At the B3LYP-D4/C-PCM level, the first transition state in the aqueous cleavage of the Si-Sb bond of SiH2(OH)-SbH2 (a cluster model of antimony-doped silicon) by HF (3 further explicit waters, etchant at 1 mol/L, associative path; at this point: Si-F forms and 2 H transfers) shows a Si–Sb(leaving group) distance of 2.621 Å, an imag. freq. (abs. value) of 533 cm⁻¹, an interatomic distance r(Si-F) for the developing bond of 1.927 Å and a ∠(forming bond, bond to LG) of 85 degrees.
According to B3LYP-D4/C-PCM, the second transition state in the aqueous cleavage of the Si-Sb bond of SiH2(OH)-SbH2 (a cluster model of antimony-doped silicon) by water (3 further explicit waters, in pure water, direct path with no adduct; at this point: H transfer) has a Si–Sb(leaving group) distance of 4.531 Å and an imag. freq. (abs. value) of 1190 cm⁻¹.